Computed values

At the DFT (r2SCAN) level, MgHF (space group I2_12_12_1, orthorhombic) shows an a of 5.927 Å, a unit-cell parameter b of 6.035 Å, a cell parameter along the c axis of 8.378 Å, a volumetric mass density of 0.982 g/cc, an average nearest-neighbor distance of 1.819 Å and an avg. distance from Mg to its 4 NNs of 1.831 Å.
At the DFT-PBEsol level, A15 Mo3Sn (space group Pm-3n) (-2% biaxial strain in the (001) plane) (remark: without LO-TO splitting) shows a highest-frequency Γ mode without LO–TO splitting of 266 cm^-1.
According to r2SCAN+D3(BJ), C2H3AgClN (space group P2_1/m, monoclinic) (at 6 GPa) has a calculated band gap of 3.1 eV.
At the hybrid DFT (HSE06) level, Ti3CuAl2 (space group P3m1) shows an average DOS within approximately ±0.2 eV of the Fermi level of 0.789 states/eV per atom.